First-principles data

According to r2SCAN+D3(BJ), ordered Hf₀.₂₅Zr₀.₂₅Ti₀.₅S₂ [No. 156] (uniaxial [112̄0] strain of -2%) has a min. optical phonon freq. at Γ (imag. as negative) of 20.80 cm^-1.